Computed values

formula  space group  case  method  remark  result
hexagonal hafnium diboride  -  -  rev-vdW-DF2  -  average DOS within approximately ±0.2 eV of the Fermi level 0.095 states/eV per atom
PdAl4Si  R-3m  -  DFT (r2SCAN)  -  average DOS within approximately ±0.2 eV of the Fermi level 0.293 states/eV per atom; direction-averaged ωp 5.980 eV; bare in-plane plasma frequency ωp,ab 6.771 eV; unscreened plasma frequency along c 3.946 eV; direction-averaged ρλ 13.06 10⁻¹⁶ Ω m²; (ρλ)_ab 10.36 10⁻¹⁶ Ω m²
Ga2At3  I41/amd, tetragonal  biaxial ε∥ = +1.5%, (110) plane  PBEsol+SOC  doubtful  average DOS within approximately ±0.2 eV of the Fermi level 0.187 states/eV per atom
hafnium zirconium nitride HfZrN2  P-3m1, trigonal  -  hybrid DFT (HSE06)  -  average DOS within approximately ±0.2 eV of the Fermi level 0.230 states/eV per atom
molybdenum diboride  I41/amd, tetragonal  same cell size and shape as TaB2  DFT-LDA  -  average DOS within approximately ±0.2 eV of the Fermi level 0.467 states/eV per atom
Ta-Fe-Pd compound TaFe4Pd  F-43m, cubic  -  HISS  -  average DOS within approximately ±0.2 eV of the Fermi level 0.484 states/eV per atom; spin polarization ratio near the Fermi energy -4.87 %; largest local magnetic moment (spin contribution) 3.075 μB
calcium lutetium gallium silicide CaLuGaSi  Amm2, orthorhombic  -  DFT-LDA  -  average DOS within approximately ±0.2 eV of the Fermi level 0.682 states/eV per atom
lanthanum platinum telluride La2PtTe  R-3m, rhombohedral  -  BEEF-vdW  -  average DOS within approximately ±0.2 eV of the Fermi level 0.646 states/eV per atom; mean Fermi velocity ⟨vF⟩ 2.695 10⁵ m/s
YAuZn2Ge  I4mm  -  DFT (r2SCAN)  -  average DOS within approximately ±0.2 eV of the Fermi level 0.266 states/eV per atom; direction-averaged ωp 4.511 eV; bare in-plane plasma frequency ωp,ab 4.956 eV; unscreened plasma frequency along c 3.450 eV; direction-averaged ρλ 18.52 10⁻¹⁶ Ω m²; (ρλ)_ab 15.93 10⁻¹⁶ Ω m²
NbHf2SiC4  P3m1, trigonal  same cell size and shape as NbTi2SiC4  hybrid DFT (HSE06)  -  average DOS within approximately ±0.2 eV of the Fermi level 0.319 states/eV per atom
calcium gold silicide CaAuSi  Pmma, orthorhombic  -  hybrid DFT (HSE06)  doubtful  average DOS within approximately ±0.2 eV of the Fermi level 0.209 states/eV per atom
magnesium yttrium oxide MgY3O  Pm-3m, cubic  -  TM  -  average DOS within approximately ±0.2 eV of the Fermi level 0.564 states/eV per atom
BaAu2SiTe3Se  Cm, monoclinic  same cell size and shape as BaAg2SiTe3Se  DFT (PBEsol)  -  average DOS within approximately ±0.2 eV of the Fermi level 0.051 states/eV per atom
Mg-Pt-Zn compound MgPtZn  Amm2, orthorhombic  -  DFT (PBEsol)  -  average DOS within approximately ±0.2 eV of the Fermi level 0.271 states/eV per atom; GH 53.37 GPa; modulus of elasticity (Hill average) 140.6 GPa; direction-averaged ωp 6.043 eV; direction-averaged ρλ 12.69 10⁻¹⁶ Ω m²; Poisson's ratio (Hill) 0.317
Mo-Ni compound MoNi  Pmma, orthorhombic  applied [001]–[100] shear of +6.75%  hybrid DFT (HSE06)  -  average DOS within approximately ±0.2 eV of the Fermi level 0.635 states/eV per atom; mean Fermi velocity ⟨vF⟩ 4.118 10⁵ m/s; E_strain 23.37 meV atom⁻¹; shear stress τ 8.425 GPa
Ta4AuC2S  P-6m2  -  BLYP  -  average DOS within approximately ±0.2 eV of the Fermi level 0.339 states/eV per atom